DFT results

According to B3LYP, orthorhombic CuGeO3 [Pmma] has an ε_inf of 3.15. Measurements on CuGeO3 (Pmma) find an electronic permittivity of 3 (along y, axis labelled y in source).